Simulation summary

At the PBEsol on rescaled r2SCAN geometries level, interstitial He in TaN in P-62m (another low site, He next to 1 Ta and 3 N, 1.57 Å from the nearest ideal Ta site) (remark: not checked against measurements) shows a relative energy (above r2SCAN's most stable site, which has He next to 4 Ta and 6 N; without zero-point energy) of -0.10 eV. According to r2SCAN+rVV10, tetragonal (P42/nmc) HfO2:Sc with Sc at a cation-site fraction of 6.25% and compensating V_O at an O-site fraction of 1.56% (clamped to the polar phase's (001) plane at -1% biaxial strain, in its own lowest orientation, one quasi-random Hf30Sc2O63 cell) (remark: this method missed its lab check) has an energy relative to the polar Pca21 film of 58.2 meV per formula unit. At the rev-vdW-DF2 level, Ru(CO)5(ads) on RuAl(100) (Al-term., 5.0 C2H5/nm² preadsorbed) (1.61 nm² cell) shows a shortest bond from adsorbate Ru to surface Al of 2.79 Å, a shortest bond from adsorbate C to surface Ru of 2.08 Å, a shortest bond from adsorbate C to surface Al of 2.18 Å, a shortest bond from adsorbate O to surface Al of 1.82 Å, a longest Ru-C bond length within the adsorbate of 2.13 Å and a longest C-O bond length within the adsorbate of 1.44 Å. At the r2SCAN on r2SCAN+rVV10 geometries level, the adsorbed product of the step O-SiHMe(OEt)* + O3 → O-SiH(OEt)(OOOMe)* (earlier: SiHMe(OEt)2 binds at O-H and loses OEt as EtOH) on α-cristobalite SiO2(101) with 4.9 single silanols per nm² (coverage 0.61 per nm²) (remark: the product may have lower forms) shows a shift of the vacuum level by the adsorbate (relative to the adsorbate-free surface) of -0.29 eV. At the r2SCAN ΔSCF on r2SCAN+rVV10 geometries level, an O atom (in C4FeO4; bonded to C; 2.7 Å above the adsorbate-free surface's top heavy atom; one of 2 alike) of the adsorbed product of the step Fe(CO)5 → Fe(CO)4* + CO on hydroxylated α-Al2O3(0001) slab carrying 15.3 bridging OH groups per square nanometer of surface (coverage 0.73 per nm²) (remark: its lab check passed, but had no case like this; the product may have lower forms; less sure, as electrons probably drifted into a level that the hole pulls down) shows a core-level O 1s binding energy (from the vacuum level of the adsorbate-free surface, calibrated to one measured line) of 537.96 eV, a core-level O 1s binding-energy shift (relative to the substrate's own line) of 3.72 eV and a final-state (screening) part of the O 1s shift (relative to the substrate's own line) of 0.07 eV. At the HISS level, Os on Ti's site in rutile TiO2 in P42/mnm (net spin 3 μB at charge +1 and 2 μB at charge 0) (remark: depends on the cell's size; this method missed its lab check) shows a transition level above valence band (+1/0) of 2.76 eV and a transition level below conduction band (+1/0) of 1.40 eV. According to HISS, Tc on Ti's site in tetragonal SrTiO3 in I4/mcm (net spin 2 μB at charge +1 and 3 μB at charge 0) (remark: depends on the cell's size; may include a distortion of the host itself) has a mass-weighted displacement ΔQ between the charge states (+1/0) of 1.82 amu^½ Å and a largest displacement of an atom between the charge states (+1/0) of 0.10 Å. According to DFT-r2SCAN, polar orthorhombic (Pca21) HfO2 with Nd on 6.25% of the cation sites and compensating vacancies on 1.56% of the O sites ((111) film at +2% biaxial strain, one quasi-random Hf30Nd2O63 cell, uniform polarization reversal through the tetragonal structure) (remark: the same calculation in r2SCAN+rVV10 missed its lab check; the tetragonal structure is no minimum here, so the path may pass by others; real films switch at far lower fields) has an intrinsic coercive field from the path's steepest slope (forward) of 15.8 MV/cm and an intrinsic coercive field from the path's steepest slope (backward) of 7.8 MV/cm. According to HSE06 on r2SCAN geometries, an In atom (bonded to 6 O at 2.14 to 2.26 Å) in amorphous indium-zinc oxide (5:1 In:Zn) (defect-free, quenched sample 7) (remark: such values missed their lab check, which had only other elements; a learned potential made the glass) has a quadrupole coupling C_Q of ¹¹⁵In of 104 MHz. At the HSE06 band edges on the r2SCAN+rVV10 line-up level, a short-circuited Pt(111)/wurtzite AlN(0001)/Pt(111) capacitor (8 cation planes thick, fcc Pt strained to fit the film, abrupt single-domain model, with 2/3 N added for each outermost cation at its top interface, polarized toward the top interface) (remark: this method missed its lab check; an electrode reconstructed) shows an electron barrier (interface that the polarization points away from) of 3.60 eV, an electron barrier (interface that the polarization points toward) of 3.37 eV, a hole barrier (interface that the polarization points away from) of 2.07 eV and a hole barrier (interface that the polarization points toward) of 2.30 eV. At the DFT-r2SCAN level, interstitial I in HfN in Fm-3m (I takes a site of N and pushes that atom out, under 1 bar of I2, if no compound forms) (remark: not checked against measurements; the lowest interstitial has a host atom off its site, which may take a high barrier to reach; the small cell strains the interstitial, raising its energy) shows a log10 of the solubility in I atoms per host atom (100 °C) of -196.4, a log10 of the solubility in I atoms per host atom (400 °C) of -110.8 and a log10 of the solubility in I atoms per host atom (800 °C) of -71.1. At the DFT-r2SCAN level, an O atom (bonded to 1 Ga and 3 Zn at 1.87 to 2.13 Å) in amorphous gallium-zinc oxide (1:1 Ga:Zn) (defect-free, quenched sample 5) (remark: such values missed their lab check; a learned potential made the glass) shows a quadrupole coupling C_Q of ¹⁷O of -3.79 MHz and a field-gradient asymmetry η of 0.89. According to r2SCAN on r2SCAN+rVV10 geometries, an unsupported (-111) nanosheet comprising 6 cationic layers of m-ZrO2 (P21/c) (with 2 H2O taken up on each face, doped with 2 Al for Zr and 1 O vacancy per 44 Å² cell, dopants in the middle layers) (remark: not checked against measurements; sensitive to the arrangement of H) has a magnitude of the change on doping in the vacuum-level step of 0.01 eV. According to DFT-PBEsol, O at an interstitial site complexed with a Sb substitutional in diamond-cubic germanium (at the measured lattice, charge +1, C1 symmetry) has a mean distance from O to 2 Ge neighbours (for the defect's O, 64-site cell, one k-point) of 1.789 Å. According to r2SCAN+rVV10, the reaction Al-O + H2 → Al-H + H-O of one molecule with one Al-O bond in amorphous phase of Zr2Al2O7 (at one 1.86 Å bond picked for a low transition state, with the attacked Al bonded to 5 O, and the leaving O to 2 Al and 2 Zr at angles of 90°, 132° and 140° to the bond) (remark: a learned potential made the glass; other bonds change too) has a zero-point correction to the reaction energy (from the free gas and the empty glass) of 0.25 eV. At the rev-vdW-DF2 level, CO-precovered Ru(0001) (3.9 CO per nm²) with adsorbed Ru(CO)4 (1.02 nm² cell) (remark: this method missed its lab check on clean surfaces; a ligand is bound by another atom than usual; an adsorbed state may be short-lived) shows an adsorption energy (negative if bound) of -4.10 eV. According to DFT-r2SCAN, Pd on the Si site in zinc-blende Si0.5Ge0.5 in F-43m (an ordered alloy, charge +2) (remark: such values missed their lab check; one k-point can split like atoms by about 0.3 eV; the frozen core may make Si's shifts 10 to 20% too large) has an initial-state Si 2p binding-energy shift from the perfect crystal (mean over 11 atoms 3.9 Å from the defect's centre) of 0.44 eV and an initial-state Si 2p binding-energy shift from the perfect crystal (one atom 4.0 Å from the defect's centre) of 0.45 eV. At the ωB97M-V/SMD//B3LYP-D4 with no outer waters and a literature proton hydration energy level, the single-electron reduction of neutral [Cu(C7H4O3)(H2O)4] to [Cu(C7H5O3)(OH)]⁻ with dissociation of 3 H2O (aq) (ligand, in any protonation state: salicylate) (remark: this method missed its lab check; the method's mean absolute error on like measurements is 0.49 V) shows a standard reduction potential vs SHE of 0.33 V. At the harmonic transition-state theory on RPBE//rev-vdW-DF2 level, the reaction Al(Me-amd)* → Al* + Me-amd* on Al/Cu-terminated θ-CuAl2(101) (Me-amd: N,N'-dimethylacetamidinate) shows a log10 of the forward rate constant in s⁻¹ (200 °C) of 3.4, a log10 of the forward rate constant in s⁻¹ (300 °C) of 4.9, a log10 of the forward rate constant in s⁻¹ (400 °C) of 6.0 and a log10 of the backward rate constant in s⁻¹ (300 °C, per site at unit coverages) of 7.1. At the LAK with a full core hole on r2SCAN geometries level, an O atom (neighbours Ga at 1.82 Å (which has 4 O), Ga at 1.89 Å (5 O), Ga at 2.00 Å (5 O)) in amorphous gallium-zinc oxide (2:1 Ga:Zn) (defect-free, quenched sample 4, 1 eV broadening, energy scale calibrated to ZnO's measured peak) (remark: not checked against measurements; a learned potential made the glass) shows a peak cross-section of the O K-edge absorption (1st of 3 peaks) of 1.20 Mb, a peak cross-section of the O K-edge absorption (2nd of 3 peaks) of 0.68 Mb and a peak cross-section of the O K-edge absorption (3rd of 3 peaks) of 0.40 Mb. According to r2SCAN+rVV10 on rev-vdW-DF2 geometries, an ordered monolayer of the phosphonic acid C7H9O3P (R-PO(OH)2 → RPO3H* + ½ H2, R = benzyl) on clean cobalt (0001) surface (3.17 molecules per nm², 1 per cell) (remark: this kind of calculation missed its lab check; such changes were mostly too negative) has a change in work function on coating of -1.87 eV. At the DFT-r2SCAN level, H at an interstitial site complexed with Si on the Ga site in 3C-gallium phosphide (charge 0, C3v symmetry, local vibrational mode: the highest of 4, mainly a stretch of Si-H) shows a share of the mode's kinetic energy (on the defect's H) of 0.97, a share of the mode's kinetic energy (on the defect's Si) of 0.03 and an angle of the motion from a ⟨111⟩ direction (for the defect's H) of 0 degrees. At the DFT (LDA) level, RP-phase Sr5Ti4O13 with 1 Pb_Sr per 2 f.u. (stress-free, space group P1, the ideal Ruddlesden-Popper cell's axes a ≤ b) (remark: the same calculation in r2SCAN+rVV10 missed its lab check; the cell is polar, so this may be a frozen ferroelectric's response) shows a soft-mode frequency along a of 67 cm-1, a soft-mode frequency along b of 85 cm-1, a soft-mode frequency along c of 174 cm-1, a soft-mode share of the ionic permittivity along a of 0.13, a soft-mode share of the ionic permittivity along b of 0.15 and a soft-mode share of the ionic permittivity along c of 0.11. According to DFT (LDA), a bilayer of MoSiGeN4 (N-Ge-N-Mo-N-Si-N from the bottom) on MoSiGeN4 (N-Si-N-Mo-N-Ge-N from the bottom) midway between AbBcBbA BcCaCcB and AbBcBbA CaAbAaC stacking (sites lettered from the bottom, anions in capitals) (remark: not checked against measurements) has an energy relative to AbBcBbA BcCaCcB stacking of 11.60 meV per unit cell and an interlayer spacing between the facing atomic planes of 2.974 Å.